{"compound": "Sc₄GeAlC₂", "space_group": "P6̄m2", "system": "ε_[0001] = -1.5%, uniaxial", "method": "PBE", "mean density of states in a window of roughly ±0.2 eV centred on EF [states/eV per atom]": 0.421, "strain energy per atom [meV atom⁻¹]": 2.575, "longitudinal stress in uniaxial tension (+) or compression (−) [GPa]": -2.924}
{"compound": "Si₃Fe", "space_group": "Fm3̄m", "method": "PBE", "volume per atom [A^3/atom]": 12.5}